Simulation summary

WC gives a sheet of Sc3SbTe6 (remark: doubtful: it includes the strain energy of another functional's geometry) an energy of mixing from Sc2Te3 and Sb2Te3 as such sheets of -3.670 meV/atom.

GGA-PBEsol predicts that a free-standing 2D crystal of ScSb₃Te₆ (remark: doubtful: it includes the strain energy of another functional's geometry) has an energy of mixing from Sc2Te3 and Sb2Te3 as such sheets of -5.091 meV/atom.